With HSE06-D3(BJ)//r2SCAN+rVV10, we obtain for the reaction N2H4(g) + H* → N2H3* + H2(g) (exchange with a surface group; the molecule's H atom bonds to the surface group's H atom, and the rest of the molecule stays on the surface) at a surface In atom on H-terminated InN(0001) (3/4 ML H, 1.30 nm² supercell) (remark: not checked against measurements; other bonds change too) a barrier height referenced to the adsorbed state of 0.94 eV, a ΔE_TS with reactants at infinite separation as reference of -1.01 eV, a reverse barrier (from the adsorbed state) of 0.74 eV and an energetic span δE, max(E_j − E_i) with state j after state i, desorption included of 1.04 eV.

Calculations on the reaction H2* → 2 H* on Si-terminated MnP-type RhSi(011) (axes b < a < c) precovered with 8.8 Cl per nm² (1.58 nm² cell) with harmonic transition-state theory on RPBE//rev-vdW-DF2 yield a log10(k_rev/s⁻¹) at 300 °C, per site at unit coverages of 7.9 and a log₁₀ of the reaction probability per gas-surface collision at 300 °C, without blocking by the layer of -4.4.